When the reaction N-H* + SiMe2(nBu)(NMe2) → N-SiMe2(nBu)* + HNMe2 (SiMe2(nBu)(NMe2) = butyl(dimethylamino)dimethylsilane) on NH<sub>2</sub>/NH-terminated amorphous Si<sub>3</sub>N<sub>4</sub> (4.3 NH<sub>2</sub>/nm², 4.3 NH/nm²) (A = 2.33 nm² per cell) is calculated with r2SCAN+rVV10 (remark: its edge-sharing tetrahedra may be unusually reactive; one patch of a glass that a learned potential made; the slab has a lower form), the length of the new Si-N bond in the product is 1.74 Å.